Computed values

## carbon on the hafnium site near the interface of a-HfO$_2$ on a-SiO$_2$, distance to interface 2 = 0.1 Å, in a-SiO$_2$, O coordination number 7
HSE06 results
remark: one site in one model; includes a wider rearrangement of the stack; not converged with the cell's size; this method missed its lab check
E$_t$ − E$_v$ (0/-2), a-HfO$_2$: 3.73 eV
thermodynamic transition level (0/-2), energy below the conduction band minimum of amorphous HfO$_2$: 1.82 eV
E$_t$ − E$_v$ (0/-2), a-SiO$_2$: 4.20 eV
thermodynamic transition level (0/-2), energy below the conduction band minimum of amorphous SiO$_2$: 3.28 eV
E$_t$ − E$_v$ (-2/-4), a-HfO$_2$: 4.75 eV
thermodynamic transition level (-2/-4), energy below the conduction band minimum of amorphous HfO$_2$: 0.80 eV